First-principles data

Calculations on loss of a neutral Ga atom on electron ionization of gaseous Ga(NH2) to leave NH2⁺ and 2 free electrons with r2SCAN-D4//ωB97X-D3(BJ) (remark: not checked against measurements) yield a 0 K thermochemical threshold energy of 14.65 eV.
With PBE0-D3(BJ)//ωB97X-D3(BJ), we obtain for the gas-phase ion-pair formation e⁻ + IrCp(SMe2) → IrCp⁻ + Me2S⁺ + e⁻ (remark: not checked against measurements; a ground state's spin is unsure) a 0 K thermochemical threshold energy of 9.53 eV.
Calculations on gas-phase formation of the bare Si⁺ ion via e⁻ + Si(NSi2H6) → Si⁺ + NSi2H6 + 2e⁻ with B2GP-PLYP-D3(BJ)//ωB97X-D3(BJ) (remark: not checked against measurements) yield a 0 K thermochemical threshold energy of 12.58 eV.
Calculations on F⁻ formation from gaseous C2F3 by electron-induced ion-pair dissociation, leaving CF2C⁺ (parent molecule: trifluorovinyl radical) with ωB97M-V//ωB97X-D3(BJ) (remark: not checked against measurements) yield a 0 K thermochemical threshold energy of 11.79 eV.
Calculations on the gas-phase dissociative electron attachment e⁻ + Rh(EtCp)(C2H4) → Rh(C2H4) + EtCp⁻ with PBE0-D3(BJ)//ωB97X-D3(BJ) (remark: not checked against measurements) yield a 0 K thermochemical threshold energy of 1.55 eV.
Calculations on the gas-phase dissociative electron attachment e⁻ + Ru(Me-amd)2(CO) → Ru(Me-amd)(CO)⁻ + Me-amd (Me-amd: N,N'-dimethylacetamidinato) with ωB97M-V//ωB97X-D3(BJ) (remark: not checked against measurements) yield a 0 K thermochemical threshold energy of 2.63 eV.
With r2SCAN-D4//ωB97X-D3(BJ), we obtain for the gas-phase dissociative ionization e⁻ + Ag(PMe3) → Ag + PMe3⁺ + 2 e⁻ (remark: not checked against measurements) a 0 K thermochemical threshold energy of 8.18 eV.
With PBE0-D3(BJ)//ωB97X-D3(BJ), we obtain for the gas-phase dissociative electron attachment e⁻ + Si(nPr)F2 → SiF2 + nPr⁻ (remark: not checked against measurements) a 0 K thermochemical threshold energy of 1.95 eV.
Calculations on the gas-phase DEA channel BCl2(OSiH3) + e⁻ → BCl2 + SiH3O⁻ with B2GP-PLYP-D3(BJ)//ωB97X-D3(BJ) (remark: not checked against measurements) yield a 0 K thermochemical threshold energy of 3.22 eV.
Calculations on the gas-phase dissociative electron attachment e⁻ + MoO2ClBr → MoO2Br⁻ + Cl with CCSD(T)//ωB97X-D3(BJ) (remark: not checked against measurements; some of this molecule's thresholds have a large triples correction; a ground state's spin is unsure) yield a 0 K thermochemical threshold energy of 1.70 eV.
Calculations on the gas-phase dissociative ionization e⁻ + SnEt4 → SnEt3 + C2H5⁺ + 2 e⁻ with ωB97M-V//ωB97X-D3(BJ) (remark: not checked against measurements) yield a 0 K thermochemical threshold energy of 10.76 eV.
Calculations on the gas-phase dissociative electron attachment e⁻ + GeCl2(NEtMe) → GeCl2 + NEtMe⁻ with r2SCAN-D4//ωB97X-D3(BJ) (remark: not checked against measurements) yield a 0 K thermochemical threshold energy of 0.73 eV.
With ωB97M-V//ωB97X-D3(BJ), we obtain for the gas-phase dissociative electron attachment e⁻ + MgCp(SMe) → MgCp⁻ + SMe (remark: not checked against measurements) a 0 K thermochemical threshold energy of 2.29 eV.
With ωB97M-V//ωB97X-D3(BJ), we obtain for the gas-phase dissociative ionization e⁻ + Hf(MeCp)2(OMe) → Hf(MeCp)2⁺ + OCH3 + 2 e⁻ (remark: not checked against measurements) a 0 K thermochemical threshold energy of 10.18 eV.
With CCSD(T)//ωB97X-D3(BJ), we obtain for the gas-phase dissociative electron attachment e⁻ + GeH2Me2 → GeH2Me + CH3⁻ (remark: not checked against measurements) a 0 K thermochemical threshold energy of 3.33 eV.
Calculations on the gas-phase ion-pair formation e⁻ + SiCpMe → SiCp⁺ + CH3⁻ + e⁻ with B2GP-PLYP-D3(BJ)//ωB97X-D3(BJ) (remark: not checked against measurements) yield a 0 K thermochemical threshold energy of 7.89 eV.
Calculations on the gas-phase dissociative ionization e⁻ + MnO3Cl → MnO3 + Cl⁺ + 2 e⁻ with B2GP-PLYP-D3(BJ)//ωB97X-D3(BJ) (remark: not checked against measurements; the double hybrid and the other functionals disagree) yield a 0 K thermochemical threshold energy of 16.69 eV.
With ωB97M-V//ωB97X-D3(BJ), we obtain for the gas-phase ion-pair formation e⁻ + SiF2(OH) → SiF(OH)⁺ + F⁻ + e⁻ (remark: not checked against measurements) a 0 K thermochemical threshold energy of 10.88 eV.
Calculations on Cl⁻ production by DEA to gas-phase CdCl2 with CdCl as the neutral fragment with ωB97M-V//ωB97X-D3(BJ) (remark: not checked against measurements) yield a 0 K thermochemical threshold energy of 0.38 eV.
Calculations on F⁻ formation from gaseous SnF(NH2) by electron-induced ion-pair dissociation, leaving Sn(NH2)⁺ with B2GP-PLYP-D3(BJ)//ωB97X-D3(BJ) (remark: not checked against measurements) yield a 0 K thermochemical threshold energy of 8.42 eV.
With PBE0-D3(BJ)//ωB97X-D3(BJ), we obtain for the gas-phase DEA reaction CuI2 + e⁻ → CuI⁻ + I (remark: not checked against measurements; the double hybrid and the other functionals disagree) a 0 K thermochemical threshold energy of 0.48 eV.
Calculations on the gas-phase dissociative ionization e⁻ + CFBrI → CFI⁺ + Br + 2 e⁻ with ωB97M-V//ωB97X-D3(BJ) (remark: not checked against measurements) yield a 0 K thermochemical threshold energy of 11.29 eV.
With r2SCAN-D4//ωB97X-D3(BJ), we obtain for the gas-phase dissociative electron attachment e⁻ + C2H3 → CH2C⁻ + H (parent molecule: vinyl radical) (remark: not checked against measurements) a 0 K thermochemical threshold energy of 2.89 eV.
Calculations on the gas-phase dissociative ionization e⁻ + Rh(hfac) → Rh + hfac⁺ (rearranged) + 2 e⁻ (hfac: hexafluoroacetylacetonato) with B2GP-PLYP-D3(BJ)//ωB97X-D3(BJ) (remark: not checked against measurements; a ground state's spin is unsure; an atom's spin-orbit lowering may be too small) yield a 0 K thermochemical threshold energy of 13.84 eV.